When In₃Ga₂PAs₄ in Cm is calculated with HSE06, the volume per atom is 26 A^3/atom.